Pd at a substitutional site (Pd(C)) in carbon (C) (Fd-3m) (charge -1, spin 3/2, about Td symmetry, nucleus: C with 4 C at 1.52 to 1.54 Å, 5.06 Å from the atom with the most spin, mean of 12 alike) was studied in DD-PBE0 on HSE06 geometries, where its isotropic ¹³C hyperfine coupling a equals 1.83 MHz, its axial ¹³C hyperfine coupling b (A∥ = a + 2b) equals 0.37 MHz and its net spin on the atom (in its Voronoi cell) equals 0.006 electrons.
The Mg-Be pair (Mg(Si)–Be(Si)) in 4H-silicon carbide (4H polytype, charge -1, spin 1/2, on the hexagonal site of Si and the hexagonal site of Si, about C1 symmetry, nucleus: C with 1 Be at 1.78 Å, 2 Si at 1.86 Å and 1 Mg at 2.19 Å, 3.6 Å from the atom with the most spin) was studied in PBEsol on HSE06 geometries (remark: may be spin-contaminated), where its isotropic ¹³C hyperfine coupling a equals -0.51 MHz, its axial ¹³C hyperfine coupling b (A∥ = a + 2b) equals -0.41 MHz and its net spin on the atom (in its Voronoi cell) equals 0.021 electrons.